Computed values

| crystal | symmetry | system | theory | remark | result |
|---|---|---|---|---|---|
| orthorhombic CuC6N2H4SCl | Ima2 | - | r2SCAN+rVV10 | - | layer-to-layer distance in the crystal 7.73 Å; closest interlayer contact distance 2.91 Å |
| 3C-SiC | F-43m | Ba_Si, in the growth that favours it most | r2SCAN with HSE06 band edges | - | E_form (EF at midgap) 9.63 eV |
| orthorhombic HfAgYS4 | Imma | (001) surface, Hf2S4 termination above Ag, from the bulk band edges | HSE06 | - | electron affinity (EA) 4.60 eV |
| IrAs1.5P1.5 | Im-3 | random alloy | r²SCAN | - | mean nearest-neighbour Ir–As distance 2.44 Å; mean nearest-neighbour Ir–P distance 2.37 Å; mean separation between nearest-neighbor arsenic atoms 2.47 Å; mean nearest-neighbour As–P distance 2.41 Å; mean separation between nearest-neighbor phosphorus atoms 2.36 Å |
| beta-Mg2SiO4 | - | v_O, site 4e at 0 0.25 0.78 | DD-RSH-CAM | further charges may be stable | (2+/+) thermodynamic transition level above the valence band edge 4.21 eV; (2+/+) thermodynamic transition level below the conduction band edge 4.63 eV; (+/0) thermodynamic transition level above the valence band edge 5.65 eV; (+/0) thermodynamic transition level below the conduction band edge 3.20 eV |
| Ir3Si5 | P21/c | interstitial H, in the growth that favours it most | r2SCAN with HSE06 band edges | - | formation energy at the VBM for charge state +1 0.80 eV; formation energy at the VBM for charge state -1 3.35 eV |
| Ta14AuS2 | R-3 | neutral Ta vacancy, site 18f at 0.03 0.76 0.12, Ta-rich | r²SCAN | - | E_f 2.43 eV |
| monoclinic Al2Ca3As4 | C2/c | Al_i, in the growth that favours it most | r2SCAN with HSE06 band edges | - | E_form (EF at midgap) 2.75 eV |
| wittichenite (Cu3BiS3) | - | Cu_i | r2SCAN with HSE06 band edges | - | (+/0) thermodynamic transition level above the valence band edge 1.23 eV; (+/0) thermodynamic transition level below the conduction band edge 0.48 eV; (0/-) thermodynamic transition level above the valence band edge 1.40 eV; (0/-) thermodynamic transition level below the conduction band edge 0.31 eV |
| monoclinic CdMg2Se3 | Cc | neutral v_Mg, site 4a at 0 0.08 0, Mg-rich | r2SCAN+rVV10 | - | E_f 5.57 eV |
| MAX-phase V2GeC | - | - | r²SCAN | - | formation energy per atom -0.54 eV per atom |
| triclinic La3Ba4F17 | P1 | H_i | DD-RSH-CAM | further charges may be stable | (+/-) thermodynamic transition level above the valence band edge 7.31 eV; (+/-) thermodynamic transition level below the conduction band edge 4.22 eV |
| ErBi2O4Cl | P4/mmm | Pm on Bi's site, in the growth that favours it most | r2SCAN with HSE06 band edges | - | formation energy at the VBM for charge state 0 0.10 eV |
| tetragonal ZnNbZr2 | P4/mmm | (101) surface, half a plane of Nb termination above Zr | r²SCAN | - | mean in-plane tensile surface stress 1.0 N/m |
| InGaZnO4 | P2/m | Hf on In's site next to a vacancy of Ga, an ordered alloy | HSE06 | Hf_In–v_Ga(+3) can rearrange into a lower defect; the host may rearrange around Hf_In–v_Ga(+3); Hf_In–v_Ga can rearrange into a lower defect; another spin is within 0.1 eV | net spin moment at charge +3 3 Bohr magnetons |
| MnS6F2 | C2/m | - | r2SCAN+rVV10 | - | layer exfoliation energy 24.9 meV/Å^2; energy cost per atom of exfoliating a layer 88 meV per atom; IE (monolayer) 5.69 eV; electron affinity of the monolayer 4.05 eV |